formula	symmetry	case	functional	remark	result
Bi2PdO4	P4/ncc	Ge on Bi's site	the study of a defect in HSE06 (with r²SCAN's lattice and size correction)	-	E_A − E_VBM of the defect (HSE06) 0.85 eV; distance of the deepest charge transition level from the closer band edge, calculated with HSE06 0.67 eV; E_C − E_D for Ge (HSE06) 1.42 eV
Al₂CaO₄	P2₁/m, monoclinic	fluorine-for-oxygen substitution (F_O)	the study of a defect in HSE06 (with r²SCAN's lattice and size correction)	-	E_A − E_VBM of the defect (HSE06) 5.61 eV; distance of the deepest charge transition level from the closer band edge, calculated with HSE06 1.31 eV; dopant donor ionisation energy from the conduction-band edge calculated with HSE06 1.31 eV
zinc-blende GaAs	F-43m	Mn on Ga's site	the study of a defect in HSE06 (with r²SCAN's lattice and size correction)	-	E_A − E_VBM of the defect (HSE06) 0.30 eV; distance of the deepest charge transition level from the closer band edge, calculated with HSE06 0.30 eV
ZrHf₃O₈	P1, triclinic	niobium-for-hafnium substitution (Nb_Hf)	the study of a defect in HSE06 (with r²SCAN's lattice and size correction)	-	E_A − E_VBM of the defect (HSE06) 4.24 eV; distance of the deepest charge transition level from the closer band edge, calculated with HSE06 2.18 eV; dopant donor ionisation energy from the conduction-band edge calculated with HSE06 2.18 eV
Bi₃SbTe₆	P2₁/m, monoclinic	sodium-for-bismuth substitution (Na_Bi)	the study of a defect in HSE06 (with r²SCAN+rVV10's lattice and size correction)	-	E_A − E_VBM of the defect (HSE06) 0.23 eV; distance of the deepest charge transition level from the closer band edge, calculated with HSE06 0.23 eV
BiAl₂As	I4̄2d, tetragonal	vanadium-for-aluminum substitution	the study of a defect in HSE06 (in r²SCAN's lattice)	-	E_A − E_VBM of the defect (HSE06) 0.89 eV; distance of the deepest charge transition level from the closer band edge, calculated with HSE06 0.43 eV
LuBiB₂O₆	R3̄, rhombohedral	silicon-for-boron substitution (Si_B)	the study of a defect in HSE06 (in r²SCAN+rVV10's lattice)	-	E_A − E_VBM of the defect (HSE06) 3.43 eV; distance of the deepest charge transition level from the closer band edge, calculated with HSE06 1.85 eV; E_C − E_D for Si (HSE06) 1.85 eV
CuAg₂PTe₄	I4̄, tetragonal	vacancy on the copper sublattice (V_Cu)	a hydrogen-like model (on r²SCAN+rVV10's band mass)	a hydrogen-like estimate	E_A − E_VBM of the defect (HSE06) 0.02 eV; distance of the deepest charge transition level from the closer band edge, calculated with HSE06 0.02 eV
InF	Pbcm, orthorhombic	vacancy on the fluorine sublattice (V_F)	the study of a defect in HSE06 (with r²SCAN+rVV10's lattice and size correction)	-	E_A − E_VBM of the defect (HSE06) 0.75 eV; distance of the deepest anion-vacancy transition level from the closest band edge in HSE06 0.15 eV; HSE06 donor charge transition level below the conduction band minimum 0.15 eV
2H-MoS2	P63/mmc	S vacancy	the study of a defect in HSE06 (with r²SCAN+rVV10's lattice and size correction)	-	E_A − E_VBM of the defect (HSE06) 0.86 eV; distance of the deepest anion-vacancy transition level from the closest band edge in HSE06 0.60 eV
NbS₃-I	P1̄, triclinic	magnesium-for-niobium substitution (Mg_Nb)	a hydrogen-like model (on r²SCAN+rVV10's band mass)	a hydrogen-like estimate	E_A − E_VBM of the defect (HSE06) 0.19 eV; distance of the deepest charge transition level from the closer band edge, calculated with HSE06 0.19 eV
1T-HfS₂	-	vanadium-for-hafnium substitution	the study of a defect in HSE06 (with r²SCAN+rVV10's lattice and size correction)	-	E_A − E_VBM of the defect (HSE06) 0.43 eV; distance of the deepest charge transition level from the closer band edge, calculated with HSE06 0.43 eV
ZrLi₄O₄	Cmcm, orthorhombic	interstitial hydrogen (Hᵢ)	the study of a defect in HSE06 (on r²SCAN+rVV10's structures)	-	E_A − E_VBM of the defect (HSE06) 3.94 eV; distance of the deepest charge transition level from the closer band edge, calculated with HSE06 2.21 eV; H_i donor depth below the CBM, calculated with the HSE06 hybrid functional 2.21 eV
NaC2N3	P21/c	O on N's site	the study of a defect in HSE06 (on r²SCAN's structures)	-	E_A − E_VBM of the defect (HSE06) 3.53 eV; distance of the deepest charge transition level from the closer band edge, calculated with HSE06 2.14 eV; dopant donor ionisation energy from the conduction-band edge calculated with HSE06 2.14 eV
Rb2(SeH)I	P21/m	Br on Se's site	the study of a defect in HSE06 (with r²SCAN+rVV10's lattice and size correction)	-	E_A − E_VBM of the defect (HSE06) 2.32 eV; distance of the deepest charge transition level from the closer band edge, calculated with HSE06 1.87 eV; dopant donor ionisation energy from the conduction-band edge calculated with HSE06 1.87 eV
Bi₂O₂S	Pnnm, orthorhombic	chromium-for-bismuth substitution (Cr_Bi)	the study of a defect in HSE06 (with r²SCAN's lattice and size correction)	-	E_A − E_VBM of the defect (HSE06) 1.07 eV